- intermetallic LiRh (#187), Vac_Li⁰ defect, supercell size: 36 atoms, chemical potential limit: Li-rich: DFT-LDA (remark: doubtful: it includes the strain energy of another functional's geometry) defect formation energy 1.8 eV